Calculated properties

According to vdW-DF2, a 2D slab of trigonal ZrP<sub>2</sub>O<sub>6</sub>F<sub>2</sub> [P-3m1] (2-layer slab) has an electron affinity χ of 4.48 eV.
According to vdW-DF-C09, orthorhombic magnesium monosulfide [Pmmn] has a computed maximum gap around the Fermi energy of 3.466 eV and a computed highest occupied to lowest unoccupied eigenvalue gap of 3.466 eV.